Q: What does PET-MAD-S 1.6 (machine-learned potential) give for TiZr2NbN4 in P-6m2 (remark: without LO-TO splitting)?
A: The highest zone-center phonon frequency is 671 cm⁻¹.